Simulation summary

Formula, System, Theory, Length of the shortest gallium–nitrogen bond [Å], d_max(Ga–N) [Å]
"GaN(10-10), with one OH on each top Ga and one H on each top N", surface Ga atom (bonded to 4 N; 2.6 Å below the surface's top heavy atom; one of 6 alike), r2SCAN+rVV10, 1.93, 1.94